Calculated properties

formula & symmetry & case & theory & remark & result \\
\hline
Fe$_{5}$Ge & P-3m1, no. 164 & - & r²SCAN & - & density 8.14 g/cm³; energy above competing phases 5 meV/atom; states at Fermi level 0.60 per eV per atom \\
hexagonal Ho$_{6}$FeSb$_{2}$ & P$\bar{6}$2m, #189 & - & r²SCAN & 4f moments left out; the magnetic order is undecided & net magnetic moment 0.0 μB per atom \\
YWC2 & Pnma & (101) surface & r²SCAN & - & surface energy 1.9 J/m² \\
Hf2Al & I4/mcm & (201) surface & r²SCAN & - & surface energy 2.1 J/m² \\
HfGe$_{2}$F$_{8}$ & C2/m, no. 12 & (001)-oriented surface & r²SCAN+rVV10 & - & ionization potential 7.4 eV \\
sodium dihydrogen phosphide & C2/c, no. 15 & - & r²SCAN+rVV10 & - & net magnetic moment 0.0 μB per atom \\
CsRuS2 & C2/c & - & r²SCAN & - & volume 29 Å³ per atom \\
Al$_{2}$GaP$_{3}$ & Cc, no. 9 & sulfur incorporated on the phosphorus sublattice & the study of a defect (r²SCAN, against HSE06's band edges) & - & defect's formation energy in mid-gap, under the growth that favours it 0.14 eV \\
orthorhombic Ni$_{4}$B$_{3}$ & - & aluminum at an interstitial site & r²SCAN & with one B atom pushed out of its site, with the framework broken & binding energy of one added Al atom -2.01 eV \\
Mg$_{5}$Sc & Cmmm, no. 65 & (151)-oriented surface & r²SCAN & - & work function 3.6 eV \\
W$_{16}$Ba$_{7}$AsO$_{48}$ & P1, no. 1 & - & r²SCAN+U & - & volume 16 Å³ per atom \\
CuMg17Zn9O27 & Cm & - & r²SCAN & the magnetic order is undecided & net magnetic moment 0.0 μB per atom \\